Computed values

At the DFT (r2SCAN) level, substitutional Cu on the Ta site (CuTa) in M-type yttrium tantalate (25% Cu-doped) shows a unit-cell parameter a of 6.926 angstrom, a unit cell dimension b of 10.96 angstrom, a c lattice constant of 5.043 angstrom and a change in average atomic volume of -0.523 %.

At the DFT (r2SCAN) level, CrPO5 in Cc shows a unit-cell parameter a of 7.200 angstrom, a unit cell dimension b of 6.842 angstrom and a c lattice constant of 7.158 angstrom.

According to DFT (PBEsol), the NbCu₂ (101̄0) surface in P6₃/mmc (4.2 Å thick layer) has an electronic DOS in a window of about ±0.2 eV centered on the Fermi energy of 0.768 states/eV per atom.

According to hybrid DFT (HSE06), the scandium sesquisulfide (010) surface in C2/c (10.8 Å thick layer) has a computed band gap of 2.70 eV. Experiment gives bulk Sc2S3 (Fddd) a band gap of 2.8 eV.

At the hybrid DFT (HSE06) level, Ni₃Ge in I4/mmm (remark: doubtful: it includes the strain energy of another functional's geometry) shows a formation energy per atom of -0.22 eV atom⁻¹. Experiment gives Ni3Ge (Pm-3m) a formation enthalpy of -117 kJ/mol.

At the OFR2 level, Be₈Hf₃Zr in Fmmm (remark: doubtful: it includes the strain energy of another functional's geometry) shows an enthalpy of mixing ΔH_mix from the P6/mmm end members Be₂Hf and Be₂Zr of 0.833 meV/atom.

According to hybrid DFT (HSE06), substitutional Pt on the Fe site (PtFe) in MnZnFe₄O₈ in F4̄3m (site fraction 1/8) has a net magnetic moment of the simulation cell (spin only) of 44 Bohr magnetons and a max. atomic spin moment ms of 4.292 Bohr magnetons.

At the DFT (PBEsol) level, substitutional Se on the F site (SeF) in K₂TlGaF₆ in R3̄ (site fraction 1/18) shows a substitution energy E_sub of 4.84 eV.

According to MACE-MPA-0 (machine-learned potential), neutral antisite Cu on the Te sublattice (CuTe) in Rb₂Cu₂STe in Amm2 (supercell size: 36 atoms, reference: pure elements) has a defect formation enthalpy ΔHf of 3.34 eV.

At the r2SCAN+SOC level, substitutional Ga on the Al site (GaAl) in Ba₂WAlO₆ in Fm3̄m (site fraction 1/4) shows a substitution energy E_sub of 2.99 eV.

At the HSEsol level, the (010) surface of CsRb2LaF6 in C2/m (10.5 Å film) shows a computed smallest direct gap of 6.761 eV.

According to SG4, CaAg₂In₂ in Fmmm has an electronic DOS in a window of about ±0.4 eV centered on the Fermi energy of 0.443 states/eV per atom.

According to DFT (r2SCAN), a neutral N monovacancy (VN) in Ba₃SnN in P6₃/mmc (supercell size: 30 atoms, reference: pure elements) has a defect formation enthalpy ΔHf of 0.26 eV.

According to DFT (PBEsol), RuAgO₃ in Pmmm has an electronic DOS in a window of about ±0.4 eV centered on the Fermi energy of 0.602 states/eV per atom.

According to PBEsol+D3(BJ), a neutral Sn monovacancy (VSn) in CdZnSnSe₄ in I4̄ (supercell size: 35 atoms, reference: pure elements) (remark: doubtful: it includes the strain energy of another functional's geometry) has a defect formation enthalpy ΔHf of 4.28 eV.

At the DFT (PBEsol) level, Cd3InGaO6 in R3m shows a single-crystal elastic constant C33 of 222.1 GPa, a single-crystal elastic constant C44 of 19.18 GPa and a Poisson's ratio (Voigt–Reuss–Hill average) of 0.408.

At the hybrid DFT (HSE06) level, the (110) surface of RhSn4 in I41/acd (8.9 Å film) shows an electronic DOS in a window of about ±0.2 eV centered on the Fermi energy of 0.301 states/eV per atom.

At the PBEsol+DMFT level, a 2D sheet of NbCrS₅ in P2₁/m (N = 2 layers) shows a computed band gap of 0.00 eV.

According to DFT (r2SCAN), Mo substituting for Zn in LiNbO3-type ZnTiO3 in R3c (1 in 8) has a substitution energy E_sub of 1.09 eV.

According to hybrid DFT (HSE06), a (112̄0) thin film of Sc₂Ag₂C (ca. 10 Å thick, in the ordered crystal's own setting, outermost Sc sites occupied by Mg) has an electron work function of 3.90 eV.

According to MS1, WPt₃ in P6₃/mmc has an electronic DOS in a window of about ±0.4 eV centered on the Fermi energy of 0.588 states/eV per atom.

According to SCAN+rVV10, Sc₄SbS₃ in P6₃/mmc has an electronic DOS in a window of about ±0.4 eV centered on the Fermi energy of 0.471 states/eV per atom.

At the DFT (PBEsol) level, substitutional Pd on the Zn site (PdZn) in cubic zinc sulphide (site fraction 1/16) shows a substitution energy E_sub of 2.70 eV.

According to r2SCAN0, neutral He in an interstitial position (Heᵢ) in FeTeSe in P2/m (supercell of 24 atoms) has a computed largest gap near EF of 1.115 eV and a computed ε(lowest unoccupied) − ε(highest occupied) of 1.115 eV.

At the DFT (LDA) level, N substituting for B in α-MoB2 in P6/mmm (1 in 16) (remark: doubtful: it includes the strain energy of another functional's geometry) shows a substitution energy E_sub of 1.67 eV.

According to DFT (r2SCAN), the (10-10) surface of Mg2LaAu4Zn in R-3m (5.2 Å film) has an average nearest-neighbor distance of 2.706 angstrom, a separation of the film's two opposite outermost atomic planes of 5.501 angstrom and a minimum distance between any two atoms of 2.509 angstrom.

According to r2SCAN+rVV10+SOC, Ca₂SnTe₃ in Immm (remark: doubtful: it includes the strain energy of another functional's geometry) has a formation energy per atom of -1.34 eV atom⁻¹.

According to hybrid DFT (HSE06), the SrZn₂InGa (010) surface in Imm2 (8.7 Å thick layer) has an electronic DOS in a window of about ±0.2 eV centered on the Fermi energy of 0.377 states/eV per atom.

According to hybrid DFT (HSE06), a neutral Au monovacancy (VAu) (6-fold site) in Au₇AgGa₂Sb₂ in I4/mmm (supercell size: 24 atoms, reference: pure elements) (remark: doubtful: it includes the strain energy of another functional's geometry) has a defect formation enthalpy ΔHf of 0.92 eV.

According to vdW-DF-cx, substitutional Rh on the Ca site (RhCa) in calcium orthostannate in Pbam (site fraction 1/8) has a net magnetic moment of the simulation cell (spin only) of 3 Bohr magnetons and a max. atomic spin moment ms of 2.200 Bohr magnetons.

At the DFT (PBEsol) level, the HoRh₂B₂C (100) surface in I4/mmm (3.7 Å thick layer) (remark: not the ground state) shows a net magnetic moment μ of 0.64 μ_B/atom.

At the WC level, the BaCuBiTe₃ (010) surface in P2₁/m (4.4 Å thick layer) shows an IP of 4.27 eV.